Calculated properties

According to BLYP, rock-salt sodium bromide (Fm3̄m, cubic) (remark: of the electrons alone, at long wavelengths) has an index of refraction (n) of 1.66 and a n_max − n_min of 0.000. In the lab, NaBr (Fm-3m) shows a refractive index of 1.641 (at 589 nm, 298 K). At the BEEF-vdW level, zinc-blende CdSe (F-43m) shows a G (polycrystalline average) of 13.8 GPa, an isotropic Young's modulus of 37.2 GPa, a polycrystalline Poisson's ratio ν of 0.350, a c11 of 52.0 GPa, a c12 of 35.9 GPa and a c13 of 35.9 GPa. In the lab, CdSe (F-43m) shows a Young's modulus of 53 GPa (film, on GaSb (211)B substrate, nanoindentation). In the lab, CdSe (P63mc) shows a shear modulus of 15 GPa (polycrystal, 298 K) and a Poisson's ratio of 0.37.